DFT results

Formula & Symmetry & System & Method & Result \\
\hline
SrSn3S4 & Pm & - & r2SCAN & electronic part of the relative permittivity at the r²SCAN level 10.96 \\
Sn3Sr14As12 & R3 & - & r2SCAN+rVV10 & hydrogenic donor binding energy 50.7 meV; hydrogenic donor radius 7.3 Å; static permittivity εs in the screened Coulomb potential of a point charge 19.9 \\
C15 Co2Zr (211) surface & Fd-3m & - & r2SCAN & workfunction 4.02 eV \\
BiZr2NbO8 & P-1 & (01-1) surface, slab: large & the study of adsorption in HSE06 (starting from r2SCAN+rVV10's structures) & E_ads of CO (HSE06) -0.20 eV \\
Zn2MgP2 & P-3m1 & - & G0W0 with spin-orbit coupling & calculated band gap Eg 1.38 eV \\
pyroxene MnCaGe2O6 (110) surface & - & - & HSE06, as a correction to r2SCAN+U+rVV10 & HSE06 ionisation potential (IP) 6.37 eV; electron affinity χ of the lowest-energy surface calculated with HSE06 3.51 eV \\
AgZnGaTe3 & C2221 & - & r2SCAN+rVV10 & total magnetic moment per atom 0.00 μB per atom \\
Sc3YO6 (111) surface & Ia-3 & - & r2SCAN+rVV10 & IE (semilocal DFT) 6.47 eV; EA (semi-local DFT) 2.30 eV \\